Calculated properties

amorphous In-Ga-Zn-O (In:Ga:Zn = 3:1:2), O atom (bonded to 2 In and 1 Ga at 1.83 to 2.28 Å), melt-quench model no. 7, without defects; r²SCAN (remark: such values missed their lab check; a learned potential made the glass); ¹⁷O C_Q: 4.79 MHz; EFG asymmetry parameter η: 0.63
amorphous In-Ga oxide (In:Ga = 1:5), O atom (bonded to 3 Ga; 3.26 Å from the defect) at an O vacancy (charge 0; the missing O was bonded to 1 In and 2 Ga; nearest metals In at 1.5 Å, Ga at 1.8 Å, Ga at 2.5 Å, Ga at 3.4 Å and Ga at 3.7 Å); LAK on r2SCAN geometries (remark: such values missed their lab check; a learned potential made the glass); ¹⁷O C_Q: 4.47 MHz
amorphous In-Ga-Zn-O (In:Ga:Zn = 10:1:1), O atom (neighbours In at 2.12 Å (which has 5 O), In at 2.18 Å (6 O), In at 2.26 Å (6 O); 2.78 Å from the defect) at interstitial H (charge -1; as H on metal; nearest metals In at 1.9 Å, In at 2.3 Å, In at 2.9 Å, Ga at 3.1 Å and Ga at 3.4 Å); LAK on r2SCAN geometries (remark: such values missed their lab check; a learned potential made the glass; usually not the lowest form at this charge); ¹⁷O C_Q: 3.25 MHz; EFG asymmetry parameter η: 0.58
amorphous InGaZnO4, O atom (bonded to 1 In, 1 Ga and 1 Zn; 3.44 Å from the defect) at an O vacancy (charge 0; the missing O was bonded to 1 Ga and 2 Zn; nearest metals Zn at 1.8 Å, Zn at 2.4 Å, Ga at 3.5 Å, Zn at 3.6 Å and Zn at 3.6 Å); r²SCAN (remark: such values missed their lab check; a learned potential made the glass; it may ionize in a larger cell; includes a lasting rearrangement of the glass); ¹⁷O C_Q: 5.26 MHz; EFG asymmetry parameter η: 0.61
amorphous In-Ga-Zn-O (In:Ga:Zn = 5:1:6), O atom (bonded to 1 In, 1 Ga and 1 Zn; 3.86 Å from the defect) at an O vacancy (charge +2; the missing O was bonded to 2 In and 1 Ga; nearest metals In at 2.2 Å, Ga at 2.5 Å, Zn at 3.2 Å, Zn at 3.3 Å and In at 3.3 Å); HSE06 on r2SCAN geometries (remark: such values missed their lab check; a learned potential made the glass; includes a lasting rearrangement of the glass); ¹⁷O C_Q: -5.02 MHz
amorphous In-Zn oxide (In:Zn = 5:1), O atom (bonded to 3 In; 3.50 Å from the defect) at an O vacancy (charge +2; the missing O was bonded to 2 In and 1 Zn; nearest metals In at 1.9 Å, Zn at 2.0 Å, In at 2.2 Å, In at 3.0 Å and In at 3.2 Å); LAK on r2SCAN geometries (remark: such values missed their lab check; a learned potential made the glass; the structure isn't a minimum in HSE06); ¹⁷O C_Q: 4.58 MHz
amorphous In-Ga-Zn-O (In:Ga:Zn = 2:1:1), O atom (bonded to 3 In and 1 Zn; 2.76 Å from the defect) at interstitial H (charge -1; as H on metal; nearest metals In at 1.8 Å, Ga at 2.6 Å, Zn at 2.7 Å, Zn at 2.7 Å and In at 2.7 Å); r²SCAN (remark: such values missed their lab check; a learned potential made the glass; usually not the lowest form at this charge; includes a lasting rearrangement of the glass); ¹⁷O C_Q: -2.48 MHz; EFG asymmetry parameter η: 0.23
amorphous In-Ga-Zn-O (In:Ga:Zn = 2:1:2), O atom (bonded to 2 In and 2 Zn; 3.24 Å from the defect) at an O vacancy holding one H (charge +1; as H on metal; the missing O was bonded to 3 In; nearest metals In at 2.1 Å, In at 2.1 Å, In at 2.6 Å, In at 3.3 Å and Zn at 3.5 Å); r²SCAN (remark: such values missed their lab check; a learned potential made the glass); ¹⁷O C_Q: 3.43 MHz; EFG asymmetry parameter η: 0.32